First-principles data

Calculations on hydroxylated monoclinic HfO2 (001) surface with 7.6 bridging OH/nm², after uptake of 7.6 HCl/nm² (1.05 nm² cell) with r2SCAN+rVV10 yield a mean Bader charge (added H bonded to 1 O) of 0.63 e and a mean H-O bond length (added H bonded to 1 O) of 0.969 Å. With HSE06 on r2SCAN geometries, we obtain for interstitial Fe at the 90° Shockley partial in Si (Fd-3m) (Burgers vector 1/6⟨112⟩, line along ⟨110⟩, glide plane (111), core structure: glide set, with the double-period reconstruction, one defect per 15.4 Å of line) (remark: the same calculation in r2SCAN missed its lab check) a binding energy to the dislocation (positive if they attract, charge +1) of 0.16 eV and a binding energy to the dislocation (positive if they attract, charge 0) of 0.18 eV. With HSE06 (partly with r2SCAN force constants) + T-matrix and Boltzmann transport, we obtain for a P-on-In substitution (PIn) in ZnInGaO4 (R3m) (ordered model, charge +2, no free-carrier scattering, averaged over directions) (remark: the same calculation in r2SCAN missed its lab check on dopants that give free carriers; the defect's scattering is probably a little low; the real, disordered material conducts heat much less well) a threshold defect concentration (lowering the lattice thermal conductivity at 300 K by 10%) of 3.3e+19 cm⁻³ and a threshold defect concentration (lowering the lattice thermal conductivity at 300 K by 50%) of 6.4e+20 cm⁻³. With one-shot HSE06 on r2SCAN+rVV10 orbitals and geometries, we obtain for a Pca2_1 ZrO2 (111) slab in vacuum (8 cation layers) (polar axis c, with 4 H2O taken up on each face per 46 Å² cell) (remark: not checked against measurements; includes the effect of the field from its faces' net charge) an excess energy per surface area (mean of both faces, relative to the crystal and free H2O at 0 K) of -0.028 J/m² and an energy relative to the bulk monoclinic (P21/c) phase and free H2O at 0 K of 57.3 meV per cation. With r2SCAN, we obtain for Mg at the Σ7 (21-30)[0001] symmetric tilt grain boundary in hcp Ru (substituting for Ru, 1.64 solute atoms per nm²) a shortest Mg-Ru distance of 2.72 Å, a Bader charge of the Mg solute of 1.61 e and an expansion normal to the boundary, relative to the clean one of 0.06 Å. Calculations on the ligand-exchange pathway from SiCl(CH3)3 + Si2H6 to SiH(CH3)3 + SiH3SiH2Cl in the gas phase with PBE0-D3(BJ)//ωB97X-D3(BJ) (remark: not checked against measurements) yield an activation enthalpy at 298 K (from separated reactants, singlet path) of 173.5 kJ/mol. With r2SCAN, we obtain for WSi2 (I4/mmm) (C11b structure, in biaxial tension in (110), equal strains in the plane, free along its normal) (remark: past the first instability in r2SCAN) a stiffness of the softest long-wavelength acoustic wave (at 10% biaxial strain) of 78.3 GPa and a stiffness of the softest long-wavelength acoustic wave (at 12% biaxial strain) of -3.6 GPa. Calculations on Mo(C6H6)2 adsorbed on a full inhibitor layer of acetic acid (bound by AcOH + OH* → C2H3O2* + H2O; 3.4 per nm²), less one molecule per cell, on a-SiO2 (4.1 OH/nm²) (1.45 nm² cell) with transition-state theory on r2SCAN+rVV10 (remark: not checked against measurements; a structure isn't fully relaxed; one patch of a glass that a learned potential made; the slab has a lower form; with estimated vibrations) yield a Arrhenius activation energy of molecular desorption (250 °C) of 0.46 eV, a log10 of the prefactor of molecular desorption in s⁻¹ (250 °C) of 16.4, a log10 of the rate constant of molecular desorption in s⁻¹ (150 °C) of 10.9, a log10 of the rate constant of molecular desorption in s⁻¹ (250 °C) of 12.0 and a log10 of the rate constant of molecular desorption in s⁻¹ (350 °C) of 12.7. With ωB97X-D3(BJ), we obtain for gaseous TeCl(SMe)⁻ (doublet, anion of: chloro(methanethiolato)tellurium) a Hirshfeld charge on the Te atom of -0.12 e, a Hirshfeld charge on the Cl atom of -0.58 e, a Hirshfeld charge on the methanethiolato ligand of -0.30 e, a Hirshfeld spin population on the Te atom of 0.73, a Hirshfeld spin population on the Cl atom of 0.10 and a Hirshfeld spin population on the methanethiolato ligand of 0.17. Calculations on the reaction Ga* + MoF6(g) → [1 Mo in Ga's place, with 3 F adsorbed]* + GaF3(g) at a top Ga atom (originally bonded to 3 O) on clean β-Ga2O3(010) surface (1.37 nm² cell) with ωB97M-V//r2SCAN+rVV10 (remark: not checked against measurements; the surface is metastable, as it has a lower form) yield a reaction energy of the conversion of -4.32 eV. With r2SCAN, we obtain for Al on Ti's site next to a vacancy of O in anatase TiO2 (I41/amd) (charge +1) (remark: such values missed their lab check, which had only other elements; HSE06 may give another structure) an initial-state Ti 2p binding-energy shift from the perfect crystal (one atom 2.6 Å from the defect's centre) of -0.44 eV, an initial-state Ti 2p binding-energy shift from the perfect crystal (one atom 3.2 Å from the defect's centre, the lower in value of 2 sorts there) of -0.37 eV, an initial-state Ti 2p binding-energy shift from the perfect crystal (one atom 3.2 Å from the defect's centre, the higher in value of 2 sorts there) of -0.02 eV, an initial-state Ti 2p binding-energy shift from the perfect crystal (one atom 3.3 Å from the defect's centre) of -0.03 eV and an initial-state Ti 2p binding-energy shift from the perfect crystal (one atom 3.5 Å from the defect's centre) of 0.20 eV. With RPBE//PBE0-D3(BJ), we obtain for the gas-phase reaction Al(CH3)Br2 → Al(CH3)Br + Br (remark: not checked against measurements) a reaction enthalpy at 298 K of 382.8 kJ/mol. Calculations on the isolated neutral Sr–Zr diatomic system (lowest electronic state found) with scalar-relativistic r2SCAN yield an energy of the next electron configuration found above the lowest (1.8 Å apart) of 0.37 eV, an energy of the next electron configuration found above the lowest (2 Å apart) of 0.01 eV, an energy of the next electron configuration found above the lowest (2.2 Å apart) of 0.22 eV, an energy of the next electron configuration found above the lowest (2.4 Å apart) of 0.42 eV and an energy of the next electron configuration found above the lowest (2.6 Å apart) of 0.32 eV. Calculations on Si-Si bond cleavage in Si(OH)3-SiH3 (a cluster model of silicon) by F⁻ in aqueous solution (no further explicit waters, etchant at 1 mol/L, associative path) with ωB97M-V/SMD//B3LYP-D4 (remark: this method missed its lab check; with so few waters the separated reactants lie too high, so the etchant seems too reactive) yield a gas-phase electronic part of the Gibbs energy barrier at 25 °C of -23.5 kJ/mol, a continuum solvation part of the Gibbs energy barrier at 25 °C of 27.8 kJ/mol, a zero-point part of the Gibbs energy barrier at 25 °C of 8.3 kJ/mol, a thermal enthalpy part of the Gibbs energy barrier at 25 °C of -2.7 kJ/mol and an entropic (-TΔS) part of the Gibbs energy barrier at 25 °C of 7.6 kJ/mol. Calculations on the reaction Al(N(CH3)3)* → Al* + N(CH3)3* on Al/Ir-terminated IrAl(110) with RPBE//rev-vdW-DF2 (remark: this method puts whole depositions too far uphill) yield a reaction energy (each species adsorbed separately) of 0.79 eV. Calculations on Y3Cu4Sn4 (Immm) (r2SCAN structure, axes a < b < c) with r2SCAN+SOC + Boltzmann transport with a constant mean free path (remark: the same calculation in r2SCAN missed its lab check; so anisotropic that a polycrystal's value can lie far from the mean) yield an apparent carrier density from the size of the mean Hall coefficient at 295 K of 0.570 ×10²² cm⁻³ and a Hall mobility at 295 K per nm of mean free path of 3.24 cm²/(V s). With harmonic transition-state theory on RPBE//rev-vdW-DF2, we obtain for the reaction C2* → 2 C* on Si-terminated Mo3Si(110) a log10 of the forward rate constant in s⁻¹ (200 °C) of -4.1, a log10 of the forward rate constant in s⁻¹ (300 °C) of -1.1, a log10 of the forward rate constant in s⁻¹ (400 °C) of 1.0 and a log10 of the backward rate constant in s⁻¹ (300 °C, per site at unit coverages) of 10.5. With PBEsol, we obtain for polar orthorhombic (Pca21) ZrO2 with Gd on 3.12% of the cation sites and Ta on 3.12% of the cation sites (stress-free, one quasi-random Zr30GdTaO64 cell, single domain, axis 1 the long one and 3 along the polarization as counted from fluorite) (remark: not checked against measurements) a piezoelectric constant d33 of -2.7 pm/V, a piezoelectric constant d31 of -2.7 pm/V, a piezoelectric constant d32 of -2.9 pm/V, a piezoelectric constant d15 of -3.2 pm/V, a piezoelectric constant d24 of 9.9 pm/V and a piezoelectric constant d33,f of a clamped film (along c) of -4.52 pm/V. With RPBE//rev-vdW-DF2, we obtain for Ta(N(CH3)2)4(ad) → Ta(N(CH3)2)3(ad) + N(CH3)2(ad) on TaSi2(10-12) (Si-terminated) (remark: this method puts whole depositions too far uphill) a reaction energy (each species adsorbed separately) of -1.79 eV. Calculations on the reaction MoH2Cp2* → MoHCp2* + H* on Mo(110) precovered with 11.4 NH per nm² (1.75 nm² cell) with harmonic transition-state theory on optB88-vdW//rev-vdW-DF2 (remark: the same calculation in rev-vdW-DF2 missed its lab check on clean surfaces' barriers; it may split as it lands; may be too fast, as any rise to the separated fragments isn't counted) yield a log10 of the forward rate constant in s⁻¹ (200 °C) of -6.0, a log10 of the forward rate constant in s⁻¹ (300 °C) of -2.7 and a log10 of the forward rate constant in s⁻¹ (400 °C) of -0.4. Calculations on aqueous [Mn(C2H3O2)(H2O)4]⁺ (octahedral, sextet, ligand bound by 2 carboxyl O; ligand, in any protonation state: acetate) with ωB97M-V/SMD//B3LYP-D4 with 12 explicit outer waters (remark: a structure keeps a stray imaginary mode) yield a total intrinsic atomic orbital charge on the outer waters of 0.31 e. With ωB97M-V//ωB97X-D3(BJ), we obtain for the gas-phase dissociation Ti(NMe2)(OH)⁺ → Ti(NMe2)⁺ + OH (remark: not checked against measurements) a dissociation energy at 0 K of 4.91 eV. Calculations on gaseous SnClBr2 (name: dibromochlorotin) with ωB97X-D3(BJ) yield a zero-point energy of 0.072 eV. Calculations on an O atom (bonded to 2 In and 2 Zn; 2.87 Å from the defect) at an O vacancy (charge 0; the missing O was bonded to 3 In and 1 Zn; nearest metals Zn at 1.9 Å, In at 2.1 Å, In at 2.2 Å, In at 2.7 Å and Zn at 3.3 Å) in amorphous In-Zn oxide (In:Zn = 1:1) with HSE06 on r2SCAN geometries (remark: such values missed their lab check; a learned potential made the glass; the structure isn't a minimum in HSE06; it may ionize in a larger cell) yield a quadrupole coupling C_Q of ¹⁷O of 1.07 MHz. With HISS, we obtain for fluorine incorporated in place of oxygen in an amorphous In-Ga-O network (In-to-Ga ratio of 3 to 1) (at an O site originally bonded to Ga at 1.81 Å, Ga at 1.99 Å, In at 2.10 Å) (remark: a learned potential made the glass; not checked against measurements; one site in one model; includes a lasting rearrangement of the glass) a transition level below conduction band (+1/-1) of -0.60 eV. With r2SCAN, we obtain for polar orthorhombic (Pca21) ZrO2 with Ce on 12.5% of the cation sites, with the dopants filling adjacent cation planes in turn, normal to the polar phase's c axis (stress-free, Zr28Ce4O64 cell) (remark: not checked against measurements) a mean optical permittivity of 5.28. Calculations on Co vacancy in CoSi2 (Fm-3m) with r2SCAN (remark: this method missed its lab check on diffusion in compounds) yield an effective formation energy (stoichiometric crystal at 300 °C) of 0.82 eV. With transition-state theory on optB88-vdW//r2SCAN+rVV10, we obtain for tricarbonyl(trimethylenemethane)ruthenium adsorbed on a full inhibitor layer of pyridine (bound by pyridine → C5H4N* + ½ H2; 4.5 per nm²) on bare TiN(100) (1.78 nm² cell) (remark: not checked against measurements; its electronic state is in doubt; with estimated vibrations) a log10 of the rate constant of molecular desorption in s⁻¹ (150 °C) of 12.5. Calculations on rock salt Al0.83Sc0.17N with La on 4.17% of the cation sites (stress-free, one quasi-random Al38Sc8La2N48 cell) with HSE06 on r2SCAN+rVV10 geometries (remark: this method missed its lab check) yield a calculated band gap (counting any defect levels) of 2.9 eV. With PBEsol ΔSCF on r2SCAN+rVV10 geometries, we obtain for a C atom (bonded to 3 H and N; one of 3 alike) of intact adsorbed NMe3 on bare W(110) surface (coverage 0.88 per nm²) (remark: not checked against measurements) a core-level C 1s binding-energy shift (relative to C bonded to 3 H and N in gaseous NMe3, after adding the adsorbate-free surface's work function) of -0.76 eV. With r2SCAN+rVV10, we obtain for the reaction Hf(NMe2)4 → Hf(NMe2)3* + NMe2* (Hf(NMe2)4 = tetrakis(dimethylamido)hafnium) at a full inhibitor layer of butanethiol (bound by BuSH → C4H9S* + ½ H2; 6.1 per nm²) on pristine Cu(111) (1.48 nm² cell) (remark: not checked against measurements; a surface atom is drawn up, over an unknown barrier; from a constrained structure, not a true saddle; its electronic state is in doubt) a transition-state energy (relative to the separated reactants) of 3.71 eV and an activation barrier (from the adsorbed state) of 4.19 eV. Calculations on Sc on Si's site in 4H-SiC (P63mc) (4H polytype, quasi-cubic (k) Si site, charge -1, no free-carrier scattering, 1e20 defects/cm³, averaged over directions) with PBEsol (partly with r2SCAN force constants) + T-matrix and Boltzmann transport (remark: the same calculation in r2SCAN missed its lab check on dopants that give free carriers; the defect's scattering is probably a little low; from a small supercell, whose images affect the defect strongly) yield a lattice thermal conductivity at 300 K (free paths limited by boundaries to 20 nm) of 25.3 W/(m K), a lattice thermal conductivity at 300 K (free paths limited by boundaries to 100 nm) of 54.6 W/(m K) and a lattice thermal conductivity at 300 K (free paths limited by boundaries to 1000 nm) of 99.1 W/(m K).